Calculated properties

Task: estimate the ωB97X-D3(BJ) result for the gas-phase oxidative addition Ir(EtCp) + CH3OH → IrH(CH3O)(EtCp).
Answer: O-H distance (broken bond, in the product) 2.47 Å, O-H Mayer bond order (broken bond, in the product) 0.00, Ir-O distance (new bond in the product) 1.91 Å, Ir-O Mayer bond order (new bond in the product) 0.91, Ir-H distance (new bond in the product) 1.61 Å and Ir-H Mayer bond order (new bond in the product) 0.95